Crystal  Space group  System  Method  Result
ZrNbN2  P4/mmm  -  DFT (PBE)  DOS near EF (about ±0.2 eV) 0.457 states/eV per atom; Fermi velocity averaged over the Fermi surface 8.227 10⁵ m/s
HfVO4  Cmmm  +3% isotropic strain within the (001) plane  DFT (PBEsol)  DOS near EF (about ±0.2 eV) 0.637 states/eV per atom; spin polarisation near the Fermi level 100 %; maximum site-projected spin moment 1.022 μ_B; average of the two in-plane principal stresses (tension taken as positive) 8.713 GPa
Ta2NbMoC4  R3m  constrained to the Hf2NbMoC4 lattice  optB88-vdW  DOS near EF (about ±0.2 eV) 0.395 states/eV per atom
Hf6BSn2  P-62m  constrained to the Ti6BSn2 lattice  DFT (PBE)  DOS near EF (about ±0.2 eV) 0.498 states/eV per atom
NbRuCuAl  Pmmm  +2.4% isotropic strain within the (001) plane  DFT-LDA  DOS near EF (about ±0.2 eV) 0.568 states/eV per atom; Fermi velocity averaged over the Fermi surface 4.667 10⁵ m/s
W2MoSi6  I4/mmm  -  DFT (PBEsol)  DOS near EF (about ±0.2 eV) 0.088 states/eV per atom
NbW2Si6  C222  +3% uniaxial deformation along [100]  r2SCAN meta-GGA  DOS near EF (about ±0.2 eV) 0.235 states/eV per atom; strain energy 13.81 meV per atom; uniaxial stress (tension positive) 10.35 GPa
ordered PtGe0.5Si0.5  Pmn21  [001]–[100] shear strain: +1.2%  optB88-vdW  DOS near EF (about ±0.2 eV) 0.236 states/eV per atom